Simulation summary

At the r²SCAN level, interstitial C at the coincidence interface of tetragonal MoSi2(110) with TiN(001) (one solute atom per 1.06 nm², matched at 6:12 surface cells, rotated by 1.7°, TiN strained by 2.7% and -3.8%) (remark: this method missed its lab check; an idealized interface, with no sites tried inside the TiN) shows a Δ(2γ_int) per solute atom in the Rice-Wang model, solute on the MoSi2 fracture surface (negative = embrittling) of -0.66 eV and a change in work of separation per unit area, solute on the MoSi2 fracture surface of -0.10 J/m².
At the r2SCAN + Landauer transport level, Ti at the Σ5 (310)[001] symmetric tilt grain boundary in fcc Rh (substituting for Rh, 4.38 solute atoms per nm²) (remark: this method missed its lab check on pure metals' clean boundaries; may not be converged) shows a solute contribution to the specific grain boundary resistance of 0.14 fΩ m², a RA product of 0.664 fΩ m², a mean electron reflection probability of 61.1 % and a Landauer G/A of 0.9196 ×10¹⁵ S/m².
According to RPBE//rev-vdW-DF2, decomposition of adsorbed CH3NCH to adsorbed CH3N and adsorbed CH on the Co(0001) surface (remark: not checked against measurements) has a ΔE_rxn (species adsorbed separately) of -0.27 eV.
At the r2SCAN+rVV10 level, the etch step (*N)2(*NH)Si(OH) + HF(g) + HF(g) → (*N)2SiF(OH)···*NH2 + HF(g) (HF adding across the Si-N back bond (to *NH), with a second HF as the proton's relay) on β-Si3N4(0001) with 6.0 OH and 6.0 NH per nm² (1.50 nm² cell) (remark: the surface is metastable, as it has a lower form) shows a new Si-F bond length in the product of 1.71 Å and a new N-H bond length in the product of 1.03 Å.
According to optB88-vdW//rev-vdW-DF2, adsorbed C2 on Si-terminated TaSi2(10-12) (remark: the same calculation in rev-vdW-DF2 missed its lab check) has a formation energy relative to CH4(g) and H2(g) of 3.26 eV.
According to HSE06 + Boltzmann transport with a constant mean free path, hexagonal TaB2 (crystal structure from r2SCAN) (remark: not checked against measurements) has a transverse orbital magnetoresistance Δρ/ρ at Bλ = 100 T nm (averaged over three axes) of 1.2 %, a transverse orbital magnetoresistance Δρ/ρ at Bλ = 1000 T nm (averaged over three axes) of 25 %, an orbital contribution to the longitudinal magnetoresistance at Bλ = 100 T nm, averaged over x, y and z of 0.48 % and an orbital contribution to the longitudinal magnetoresistance at Bλ = 1000 T nm, averaged over x, y and z of 13 %.
At the HSE level, P_O in m-HfO2 (energetically preferred configuration in each charge state) (remark: not checked against measurements) shows a relaxation volume (charge state -1, electron reservoir at the VBM) of 5.1 Å^3, a trace of the relaxation volume tensor for q = -1, E_F at the CBM of 5.0 Å^3, a slope of defect formation energy vs. (001) biaxial tensile strain, charge state -1, Fermi level at VBM of -367 meV/% and a dE^f/dε under [100] uniaxial tension, charge state -1, E_F = E_V of -48 meV/%.
At the ωB97M-V//ωB97X-D3(BJ) level, the gas-phase dissociative ionization e⁻ + GeCp(OH) → GeCp⁺ + OH + 2 e⁻ (remark: not checked against measurements) shows a minimum energy thermochemically required for the reaction at 0 K of 9.29 eV.
At the one-shot HSE06 on r2SCAN+rVV10 orbitals and geometries level, a free-standing (10-10) film of 6 cation layers cut from wurtzite (P63mc) ZnO (2×1 cell, with 2 HCl taken up on each face per 34 Å² cell) (remark: not checked against measurements; sensitive to the arrangement of H; the k-mesh can miss a band edge) shows an ionization energy averaged over both surfaces of 8.57 eV, an E_vac − E_CBM averaged over both faces of 5.81 eV and a computed E_gap (counting any surface states) of 2.76 eV.
At the scalar-relativistic LDA level, an isolated system of one neutral fluorine atom and one neutral vanadium atom (lowest-energy electronic solution found, head-on encounter, energy as E_CM) (remark: not checked against measurements) shows a minimum internuclear distance at a collision energy of 1000 eV of 0.3821 Å and a minimum internuclear distance at a collision energy of 3000 eV of 0.2363 Å.
According to r2SCAN+rVV10, Pt5 cluster adsorbed on clean ZrN(100) (no reaction with the surface) (remark: this method missed its lab check; a larger cell may hold a lower, longer shape) has an energy of the heaped or upright form less the flat-lying form of 0.64 eV.
According to r2SCAN-D4//ωB97X-D3(BJ), the gas-phase dissociative electron attachment e⁻ + GeClBr2 → GeClBr + Br⁻ (remark: not checked against measurements) has a minimum energy thermochemically required for the reaction at 0 K of -1.67 eV.